{"formula": "Si diffusion along the Σ13 (510)[001] STGB in bcc Mo", "xc": "DFT (PBEsol)", "remark": "the same calculation in r2SCAN missed its lab check", "migration barrier of the pair of substitutional Si and a vacancy on Mo sites (along [001]) [eV]": 1.88, "migration barrier of the pair of substitutional Si and a vacancy on Mo sites (along [1-50]) [eV]": 3.52, "migration barrier of the Si interstitial or interstitialcy (along [001]) [eV]": 2.41}